Calculated properties

bare Mo(110), C atom (in C5H5Co; bonded to H, 2 C and Co; one of 5 alike) of the adsorbed product of the step CoCp2 → Co(C5H5)* + C5H5*, coverage 0.89 per nm² | RPBE ΔSCF on r2SCAN+rVV10 geometries (remark: its lab check passed, but had no case like this; the product may have lower forms) | core-level C 1s binding energy (from the Fermi level, calibrated to one measured line) 284.55 eV
a free-standing (100) film of 8 cation layers cut from rock salt (Fm-3m) GaN, 2×2 cell, with 2 HF taken up on each face per 36 Å² cell | LDA on r2SCAN+rVV10 geometries (remark: not checked against measurements) | energy of the crystal that it was cut from relative to the bulk wurtzite (P63mc) phase 872.5 meV per cation
α-cristobalite SiO<sub>2</sub>(101) surface with 4.9 single silanol groups per nm², band of the C-C stretch of CH3 bonded to C (one mode per cell) at the reacting site after the step Hf-O-H* + ZnEt2 → Hf-O-ZnEt* + C2H6 (earlier: HfCl4 binds at O-H and loses Cl as HCl, then H2O replaces the grafted group's Cl with OH, releasing HCl (three times)), 1.6 nm² surface cell | PBEsol (remark: such values missed their lab check in r2SCAN+rVV10; another conformer than in r2SCAN+rVV10; the product may have lower forms) | harmonic wavenumber 1019 cm-1
the reaction CH3OH* → CH2OH* + H* on Ir(111) precovered with 1.9 (Cp) per nm², 1.61 nm² cell | RPBE//rev-vdW-DF2 (remark: the layer has a lower arrangement that the search missed; any barrier to entering the layer is left out) | energy of the transition state relative to the gas-phase reactant 0.99 eV
interstitial H near Si<sub>3</sub>N<sub>4</sub> on polar Al<sub>0.25</sub>Ga<sub>0.75</sub>N faces, 0.1 Å deep in a-Si<sub>3</sub>N<sub>4</sub> from interface 2 with the (000-1) N face of Al<sub>0.25</sub>Ga<sub>0.75</sub>N, coordination 1 N (q = +1), 1 Si (q = -1) | HISS (remark: one site in one model; includes a wider rearrangement of the stack; the H stays a proton, with its electrons on the stack's own atoms; its depth differs with its charge; the same calculation in HSE06 missed its lab check) | effective correlation energy U (charge 0) -3.33 eV
homogeneous gas reaction SiCl(CH<sub>3</sub>)<sub>3</sub> + SiHCl → CH<sub>3</sub>SiHClSiCl(CH<sub>3</sub>)CH<sub>3</sub> (bond insertion) | CCSD(T)//ωB97X-D3(BJ) | reaction enthalpy at 298 K -181.7 kJ/mol
scission of surface-bound CCHCHCC into surface-bound CHCHCC and a carbon adatom on the Al/Ru termination of RuAl(110) | optB88-vdW//rev-vdW-DF2 (remark: not checked against measurements) | reaction energy (each species adsorbed separately) 0.26 eV
gas-phase dissociative electron attachment e⁻ + GaMe2(hmds) → GaMe(hmds) + CH3⁻, hmds: bis(trimethylsilyl)amido | PBE0-D3(BJ)//ωB97X-D3(BJ) (remark: not checked against measurements) | thermochemical threshold energy at 0 K 3.20 eV